## Pca2_1 HfO2 (101) slab in vacuum (8 cation layers), c is the polar axis, O adatoms bound as peroxide, 3 per 36 Å² on each surface
r2SCAN+rVV10 results
remark: not checked against measurements; includes the effect of the field from its faces' net charge; the bare film is only metastable
reaction energy per O added to the bare film as a peroxide from O2 (negative if favourable): 0.184 eV